{"formula": "the gas-phase dissociative electron attachment e⁻ + AsO(OH) → As(OH) + O⁻", "xc": "PBE0-D3(BJ)//ωB97X-D3(BJ)", "remark": "not checked against measurements", "thermodynamic threshold energy at 0 K [eV]": 4.03}
{"formula": "amorphous SiO2 with 4.1 OH per nm²", "case": "reaction O-H* + HfCp(NMe2)3 → O-Hf(C5H5)(NMe2)2* + HNMe2 (HfCp(NMe2)3 = (cyclopentadienyl)tris(dimethylamido)hafnium) at a full inhibitor layer of butyltrihydroxysilane (bound by Si(nBu)(OH)3 + H* → SiC4H11O2* + H2O; 2.8 per nm²), 1.45 nm² cell", "xc": "optB88-vdW//r2SCAN+rVV10", "remark": "not checked against measurements; one patch of a glass that a learned potential made; the separated products may be too high; the slab has a lower form", "overall reaction energy, separated reactants to separated products [eV]": -0.43}
{"formula": "InAs (F-43m) with Bi replacing 3.12% of the As atoms (5.6×10²⁰ cm⁻³)", "case": "periodic array of neutral dopants, at the undoped r2SCAN+rVV10 lattice, site symmetry -43m", "xc": "r2SCAN", "remark": "not checked against measurements", "mean nearest-neighbour distance of bismuth [Å]": 2.817, "shift of Bi away from its nominal lattice site [Å]": 0.00, "avg. NN bond length of the replaced host atom (undoped) [Å]": 2.634}
{"formula": "a-InGaZnO (In:Ga:Zn = 1:3:6)", "case": "O atom (bonded to 1 Ga and 3 Zn; 2.96 Å from the defect) at an O vacancy holding one H (charge -1; as H on metal; the missing O was bonded to 1 Ga and 3 Zn; nearest metals Ga at 1.8 Å, Zn at 1.9 Å, Zn at 2.2 Å, Zn at 2.6 Å and Zn at 3.3 Å)", "xc": "LAK on r2SCAN geometries", "remark": "such values missed their lab check; a learned potential made the glass; metals trap two of the electrons, and in HSE06 such forms are almost never as stable as charge +1", "¹⁷O C_Q [MHz]": 3.19}